Simulation summary

HSE06 + spin-orbit coupling run on Cu2HgSiSe4 in I-42m, tetragonal, conduction electrons finished: Seebeck coefficient at 600 K (doping 1e+18 per cm³) = -315 μV/K, Seebeck coefficient at 600 K (doping 1e+19 per cm³) = -143 μV/K, Seebeck coefficient at 600 K (doping 1e+20 per cm³) = -76 μV/K
HSE06 + spin-orbit coupling run on Sr2ZnS3 in Pnma, orthorhombic, hole transport finished: Seebeck coefficient at 600 K (doping 1e+18 per cm³) = 663 μV/K, Seebeck coefficient at 600 K (doping 1e+19 per cm³) = 466 μV/K, Seebeck coefficient at 600 K (doping 1e+20 per cm³) = 272 μV/K, Seebeck coefficient at 600 K (doping 1e+21 per cm³) = 97 μV/K
HSE06 + spin-orbit coupling run on copper zinc silicon sulfide (Cu2ZnSiS4) in Pc, monoclinic, conduction electrons finished: Seebeck coefficient at 600 K (doping 1e+18 per cm³) = -467 μV/K, Seebeck coefficient at 600 K (doping 1e+19 per cm³) = -285 μV/K, Seebeck coefficient at 600 K (doping 1e+20 per cm³) = -175 μV/K, Seebeck coefficient at 600 K (doping 1e+21 per cm³) = -83 μV/K
r2SCAN + spin-orbit coupling run on CuSn2As3 in Cc, monoclinic, hole transport (remark: The undoped crystal's own electrons and holes change the coefficient by 10 μV/K or more up to 10¹⁹ per cm³ at 300 K, up to 10²⁰ at 600 K and up to 10²⁰ at 900 K, and the second set's often at heavier doping and lower temperature too. Those values, of which some even have their sign reversed, hang on the overlap, and on giving electrons and holes the same relaxation time. r2SCAN can close a real gap) finished: Seebeck coefficient at 600 K (doping 1e+18 per cm³) = -66 μV/K, Seebeck coefficient at 600 K (doping 1e+19 per cm³) = -43 μV/K, Seebeck coefficient at 600 K (doping 1e+20 per cm³) = 102 μV/K, Seebeck coefficient at 600 K (doping 1e+21 per cm³) = 64 μV/K
HSE06 + spin-orbit coupling run on K2AuP in Cmcm, orthorhombic, hole transport finished: Seebeck coefficient at 600 K (doping 1e+18 per cm³) = 738 μV/K, Seebeck coefficient at 600 K (doping 1e+19 per cm³) = 540 μV/K, Seebeck coefficient at 600 K (doping 1e+20 per cm³) = 343 μV/K, Seebeck coefficient at 600 K (doping 1e+21 per cm³) = 154 μV/K
r2SCAN+U + spin-orbit coupling run on rubidium hexafluoronickelate(IV) (Rb2NiF6) in Fm-3m, cubic, conduction electrons (remark: The electrons are so heavy that they may hop rather than move in bands, which the calculation assumes) finished: Seebeck coefficient at 600 K (doping 1e+18 per cm³) = -807 μV/K, Seebeck coefficient at 600 K (doping 1e+19 per cm³) = -608 μV/K, Seebeck coefficient at 600 K (doping 1e+20 per cm³) = -410 μV/K, Seebeck coefficient at 600 K (doping 1e+21 per cm³) = -212 μV/K
r2SCAN + spin-orbit coupling run on Sr5Bi2Te2S6 in P-3m1, trigonal, conduction electrons (remark: The undoped crystal's own electrons and holes change the coefficient by 10 μV/K or more up to 10¹⁸ per cm³ at 600 K and up to 10¹⁸ at 900 K, and the second set's often at heavier doping and lower temperature too. Those values hang on the gap, and on giving electrons and holes the same relaxation time. r2SCAN usually makes a gap too narrow. HSE06 gives these bands a gap of 0.61 eV) finished: Seebeck coefficient at 600 K (doping 1e+18 per cm³) = -355 μV/K, Seebeck coefficient at 600 K (doping 1e+19 per cm³) = -174 μV/K, Seebeck coefficient at 600 K (doping 1e+20 per cm³) = -67 μV/K
HSE06 + spin-orbit coupling run on HfZrSeS5 in Pm, monoclinic, hole transport finished: Seebeck coefficient at 600 K (doping 1e+18 per cm³) = 662 μV/K, Seebeck coefficient at 600 K (doping 1e+19 per cm³) = 464 μV/K, Seebeck coefficient at 600 K (doping 1e+20 per cm³) = 268 μV/K, Seebeck coefficient at 600 K (doping 1e+21 per cm³) = 89 μV/K
r2SCAN + spin-orbit coupling run on In(TeO3)F in P2_1/c, monoclinic, hole transport finished: Seebeck coefficient at 600 K (doping 1e+18 per cm³) = 772 μV/K, Seebeck coefficient at 600 K (doping 1e+19 per cm³) = 574 μV/K, Seebeck coefficient at 600 K (doping 1e+20 per cm³) = 376 μV/K, Seebeck coefficient at 600 K (doping 1e+21 per cm³) = 188 μV/K
r2SCAN + spin-orbit coupling run on Cu2CdSiSe3S in Cm, monoclinic, hole transport (remark: The undoped crystal's own electrons and holes change the coefficient by 10 μV/K or more up to 10¹⁸ per cm³ at 900 K, and the second set's often at heavier doping and lower temperature too. Those values hang on the gap, and on giving electrons and holes the same relaxation time. r2SCAN usually makes a gap too narrow. HSE06 gives these bands a gap of 1.64 eV) finished: Seebeck coefficient at 600 K (doping 1e+18 per cm³) = 711 μV/K, Seebeck coefficient at 600 K (doping 1e+19 per cm³) = 514 μV/K, Seebeck coefficient at 600 K (doping 1e+20 per cm³) = 322 μV/K, Seebeck coefficient at 600 K (doping 1e+21 per cm³) = 160 μV/K
HSE06 + spin-orbit coupling run on NaPdPS4 in I4/mcm, tetragonal, conduction electrons finished: Seebeck coefficient at 600 K (doping 1e+18 per cm³) = -638 μV/K, Seebeck coefficient at 600 K (doping 1e+19 per cm³) = -440 μV/K, Seebeck coefficient at 600 K (doping 1e+20 per cm³) = -248 μV/K, Seebeck coefficient at 600 K (doping 1e+21 per cm³) = -83 μV/K
r2SCAN + spin-orbit coupling run on stibnite Sb2S3 in Pnma, electrons finished: Seebeck coefficient at 600 K (doping 1e+18 per cm³) = -607 μV/K, Seebeck coefficient at 600 K (doping 1e+19 per cm³) = -409 μV/K, Seebeck coefficient at 600 K (doping 1e+20 per cm³) = -213 μV/K, Seebeck coefficient at 600 K (doping 1e+21 per cm³) = -49 μV/K
r2SCAN + spin-orbit coupling run on yttrium sulfide (Y2S3) in Pnma, orthorhombic, hole transport (remark: The undoped crystal's own electrons and holes change the coefficient by 10 μV/K or more up to 10¹⁸ per cm³ at 900 K, and the second set's often at heavier doping and lower temperature too. Those values hang on the gap, and on giving electrons and holes the same relaxation time. r2SCAN usually makes a gap too narrow. HSE06 gives these bands a gap of 1.44 eV) finished: Seebeck coefficient at 600 K (doping 1e+18 per cm³) = 597 μV/K, Seebeck coefficient at 600 K (doping 1e+19 per cm³) = 400 μV/K, Seebeck coefficient at 600 K (doping 1e+20 per cm³) = 217 μV/K, Seebeck coefficient at 600 K (doping 1e+21 per cm³) = 69 μV/K
r2SCAN+U + spin-orbit coupling run on 2H-silver cobalt oxide, hole transport finished: Seebeck coefficient at 600 K (doping 1e+18 per cm³) = 876 μV/K, Seebeck coefficient at 600 K (doping 1e+19 per cm³) = 678 μV/K, Seebeck coefficient at 600 K (doping 1e+20 per cm³) = 480 μV/K, Seebeck coefficient at 600 K (doping 1e+21 per cm³) = 280 μV/K
HSE06 + spin-orbit coupling run on barium tetratitanate (BaTi4O9) in Pmmn, orthorhombic, conduction electrons finished: Seebeck coefficient at 600 K (doping 1e+18 per cm³) = -708 μV/K, Seebeck coefficient at 600 K (doping 1e+19 per cm³) = -510 μV/K, Seebeck coefficient at 600 K (doping 1e+20 per cm³) = -314 μV/K, Seebeck coefficient at 600 K (doping 1e+21 per cm³) = -138 μV/K
r2SCAN + spin-orbit coupling run on elpasolite Na2LiAlH6, conduction electrons finished: Seebeck coefficient at 600 K (doping 1e+18 per cm³) = -670 μV/K, Seebeck coefficient at 600 K (doping 1e+19 per cm³) = -473 μV/K, Seebeck coefficient at 600 K (doping 1e+20 per cm³) = -282 μV/K, Seebeck coefficient at 600 K (doping 1e+21 per cm³) = -123 μV/K
HSE06 + spin-orbit coupling run on Na2Sb2(C2O4)F6 in C2/c, monoclinic, hole transport finished: Seebeck coefficient at 600 K (doping 1e+18 per cm³) = 738 μV/K, Seebeck coefficient at 600 K (doping 1e+19 per cm³) = 540 μV/K, Seebeck coefficient at 600 K (doping 1e+20 per cm³) = 342 μV/K, Seebeck coefficient at 600 K (doping 1e+21 per cm³) = 154 μV/K
HSE06 run on NaEr(PO4)F in C2/m, monoclinic, conduction electrons finished: Seebeck coefficient at 600 K (doping 1e+18 per cm³) = -492 μV/K, Seebeck coefficient at 600 K (doping 1e+19 per cm³) = -297 μV/K, Seebeck coefficient at 600 K (doping 1e+20 per cm³) = -123 μV/K
r2SCAN + spin-orbit coupling run on Ag2ZnScF7 in Imm2, orthorhombic, hole transport (remark: The holes are so heavy that they may hop rather than move in bands, which the calculation assumes) finished: Seebeck coefficient at 600 K (doping 1e+18 per cm³) = 814 μV/K, Seebeck coefficient at 600 K (doping 1e+19 per cm³) = 615 μV/K, Seebeck coefficient at 600 K (doping 1e+20 per cm³) = 416 μV/K, Seebeck coefficient at 600 K (doping 1e+21 per cm³) = 214 μV/K
r2SCAN + spin-orbit coupling run on Cu2HgO4 in I4_1/a, tetragonal, conduction electrons (remark: The undoped crystal's own electrons and holes change the coefficient by 10 μV/K or more up to 10¹⁹ per cm³ at 600 K and up to 10²⁰ at 900 K, and the second set's often at heavier doping and lower temperature too. Those values hang on the gap, and on giving electrons and holes the same relaxation time. r2SCAN usually makes a gap too narrow. HSE06 gives these bands a gap of 1.58 eV) finished: Seebeck coefficient at 600 K (doping 1e+18 per cm³) = -308 μV/K, Seebeck coefficient at 600 K (doping 1e+19 per cm³) = -391 μV/K, Seebeck coefficient at 600 K (doping 1e+20 per cm³) = -287 μV/K, Seebeck coefficient at 600 K (doping 1e+21 per cm³) = -111 μV/K
HSE06 + spin-orbit coupling run on In2Ge2O7 in Fd-3m, electrons finished: Seebeck coefficient at 600 K (doping 1e+18 per cm³) = -400 μV/K, Seebeck coefficient at 600 K (doping 1e+19 per cm³) = -210 μV/K, Seebeck coefficient at 600 K (doping 1e+20 per cm³) = -68 μV/K
HSE06 + spin-orbit coupling run on Zr2Pd2AlBi in I-42d, electrons finished: Seebeck coefficient at 600 K (doping 1e+18 per cm³) = -583 μV/K, Seebeck coefficient at 600 K (doping 1e+19 per cm³) = -411 μV/K, Seebeck coefficient at 600 K (doping 1e+20 per cm³) = -228 μV/K, Seebeck coefficient at 600 K (doping 1e+21 per cm³) = -81 μV/K
r2SCAN + spin-orbit coupling run on Ag2ZnAlF7 in Imma, orthorhombic, hole transport (remark: The holes are so heavy that they may hop rather than move in bands, which the calculation assumes) finished: Seebeck coefficient at 600 K (doping 1e+18 per cm³) = 839 μV/K, Seebeck coefficient at 600 K (doping 1e+19 per cm³) = 640 μV/K, Seebeck coefficient at 600 K (doping 1e+20 per cm³) = 442 μV/K, Seebeck coefficient at 600 K (doping 1e+21 per cm³) = 241 μV/K
r2SCAN + spin-orbit coupling run on SrAg2GeSeS3 in P1, holes (remark: The undoped crystal's own electrons and holes change the coefficient by 10 μV/K or more up to 10¹⁸ per cm³ at 900 K, and the second set's often at heavier doping and lower temperature too. Those values hang on the gap, and on giving electrons and holes the same relaxation time. r2SCAN usually makes a gap too narrow. HSE06 gives these bands a gap of 1.25 eV) finished: Seebeck coefficient at 600 K (doping 1e+18 per cm³) = 485 μV/K, Seebeck coefficient at 600 K (doping 1e+19 per cm³) = 290 μV/K, Seebeck coefficient at 600 K (doping 1e+20 per cm³) = 120 μV/K
HSE06 + spin-orbit coupling run on mercury sulfide (HgS) in P6_3/m, hexagonal, conduction electrons finished: Seebeck coefficient at 600 K (doping 1e+18 per cm³) = -327 μV/K, Seebeck coefficient at 600 K (doping 1e+19 per cm³) = -150 μV/K, Seebeck coefficient at 600 K (doping 1e+20 per cm³) = -48 μV/K
r2SCAN + spin-orbit coupling run on Zn2InPN4 in Pmn2_1, orthorhombic, conduction electrons finished: Seebeck coefficient at 600 K (doping 1e+18 per cm³) = -415 μV/K, Seebeck coefficient at 600 K (doping 1e+19 per cm³) = -224 μV/K, Seebeck coefficient at 600 K (doping 1e+20 per cm³) = -78 μV/K
r2SCAN + spin-orbit coupling run on Sr3BN3 in P4/mmm, tetragonal, conduction electrons (remark: The undoped crystal's own electrons and holes change the coefficient by 10 μV/K or more up to 10¹⁸ per cm³ at 900 K, and the second set's often at heavier doping and lower temperature too. Those values hang on the gap, and on giving electrons and holes the same relaxation time. r2SCAN usually makes a gap too narrow. HSE06 gives these bands a gap of 1.30 eV) finished: Seebeck coefficient at 600 K (doping 1e+18 per cm³) = -451 μV/K, Seebeck coefficient at 600 K (doping 1e+19 per cm³) = -258 μV/K, Seebeck coefficient at 600 K (doping 1e+20 per cm³) = -98 μV/K
HSE06 + spin-orbit coupling run on Mg4ZrN4 in P-1, triclinic, conduction electrons finished: Seebeck coefficient at 600 K (doping 1e+18 per cm³) = -457 μV/K, Seebeck coefficient at 600 K (doping 1e+19 per cm³) = -263 μV/K, Seebeck coefficient at 600 K (doping 1e+20 per cm³) = -100 μV/K
r2SCAN + spin-orbit coupling run on uranyl fluoride (UO2F2) in R-3m, rhombohedral, conduction electrons (remark: The electrons are so heavy that they may hop rather than move in bands, which the calculation assumes) finished: Seebeck coefficient at 600 K (doping 1e+18 per cm³) = -865 μV/K, Seebeck coefficient at 600 K (doping 1e+19 per cm³) = -666 μV/K, Seebeck coefficient at 600 K (doping 1e+20 per cm³) = -468 μV/K, Seebeck coefficient at 600 K (doping 1e+21 per cm³) = -267 μV/K
r2SCAN + spin-orbit coupling run on bradleyite (Na3Mg(CO3)(PO4)), hole transport (remark: The holes are so heavy that they may hop rather than move in bands, which the calculation assumes) finished: Seebeck coefficient at 600 K (doping 1e+18 per cm³) = 829 μV/K, Seebeck coefficient at 600 K (doping 1e+19 per cm³) = 631 μV/K, Seebeck coefficient at 600 K (doping 1e+20 per cm³) = 432 μV/K, Seebeck coefficient at 600 K (doping 1e+21 per cm³) = 234 μV/K
r2SCAN + spin-orbit coupling run on strontium pyrotantalate (Sr2Ta2O7) in Cmc2_1, orthorhombic, hole transport finished: Seebeck coefficient at 600 K (doping 1e+18 per cm³) = 777 μV/K, Seebeck coefficient at 600 K (doping 1e+19 per cm³) = 578 μV/K, Seebeck coefficient at 600 K (doping 1e+20 per cm³) = 381 μV/K, Seebeck coefficient at 600 K (doping 1e+21 per cm³) = 190 μV/K
HSE06 + spin-orbit coupling run on magnesium metaborate (MgB2O4) in C2/c, monoclinic, hole transport finished: Seebeck coefficient at 600 K (doping 1e+18 per cm³) = 835 μV/K, Seebeck coefficient at 600 K (doping 1e+19 per cm³) = 636 μV/K, Seebeck coefficient at 600 K (doping 1e+20 per cm³) = 438 μV/K, Seebeck coefficient at 600 K (doping 1e+21 per cm³) = 239 μV/K